InScSb2S6 (R3m), +1.5% (0001) biaxial strain by r²SCAN+rVV10 => a-axis lattice constant 3.877 Å, cell length c 54.32 Å, density 4.196 g/cm3, avg. NN distance rNN 2.636 Å, minimum first-shell distance around Sc 2.504 Å, maximum distance from Sc to its first-shell neighbors 2.789 Å
Ag2CsF3 (Immm) by DFT-PBEsol => softest optical mode frequency at q = 0 (negative if unstable) 36.05 cm⁻¹
AlTaW2 (P4_2/mmc) by PET-OMAD-S (machine-learned potential) (remark: without LO-TO splitting) => ω_max(Γ) 338 cm⁻¹
chalcopyrite AlAgTe2 by DFT-HSE06 => calculated E_gap 2.05 eV; vs experiment: band gap = 2.27 eV (chalcopyrite, direct)
Sr2TeBrCl (P3m1) by r²SCAN+rVV10 => energy of mixing ΔE_mix (reference states: Sr2TeBr2 and Sr2TeCl2, both in space group P-3m1) 5.961 meV per atom
TaNbW6 (P4/mmm) by mBEEF => volume 15.8 Å³ per atom
ordered HgSe0.25Te0.75 (Amm2) by DFT-r2SCAN => formation energy -0.20 eV per atom
Ta2YLaO8 (P2), -2.4% (001) biaxial strain by DFT-r2SCAN => total energy per atom referenced to zero strain 12.12 meV per atom, average of the two in-plane principal stresses (tension taken as positive) -6.447 GPa
ordered Ba0.5Sr0.5AgGa3 (Amm2) by DFT-r2SCAN => density 6.440 g/cm3, avg. NN distance rNN 2.786 Å, a-axis lattice constant 6.293 Å, b 6.230 Å, cell length c 11.30 Å, mean separation ⟨d⟩ between barium and its 16 closest neighbors 3.515 Å
NaClF (I4/mmm) by DFT-r2SCAN => calculated minimum direct energy gap 2.528 eV
AuPrGe (P6_3mc) by HSEsol => magnetic moment 0.67 μB/atom
Fe2SnPb (Imm2) by DFT-HSE06 => magnetic moment 1.43 μB/atom